Calculated properties

At the r2SCAN+D3(BJ) level, the cubic boron phosphide (110) surface (6.4 Å slab) (remark: doubtful: it includes the strain energy of another functional's geometry) shows a specific surface energy of 2.34 J m⁻².

According to rSCAN, a (110)-oriented surface of niobium phosphide (NbP) in I41md, #109 (5.9 Å slab) (remark: doubtful: it includes the strain energy of another functional's geometry) has a specific surface energy of 2.26 J m⁻².

According to PBEsol+D3, the rock-salt zinc oxide (001) surface in Fm-3m, #225 (10.8 Å slab) has a specific surface energy of 1.41 J m⁻².

According to PET-OMat-S (machine-learned potential), the (100) surface of MnFeNi2 in I-4m2 (3.6 Å film) has a specific surface energy of 2.15 J m⁻².

According to MACE-MPA-0 (machine-learned potential), the TiZrSi2 (010) surface in P21/m, #11 (3.7 Å slab) has a specific surface energy of 1.81 J m⁻².

At the DFT-PBE level, the Al2GaP3 (010) surface in Cc, #9 (11.7 Å slab) shows a specific surface energy of 0.81 J m⁻².

According to DFT (LDA), the orthorhombic ruthenium diboride (100) surface (5.7 Å slab) (remark: doubtful: it includes the strain energy of another functional's geometry) has a specific surface energy of 3.32 J m⁻².

According to PET-OMat-S (machine-learned potential), the VYAs4 (100) surface in Pmn21, #31 (3.5 Å slab) has a specific surface energy of 0.64 J m⁻².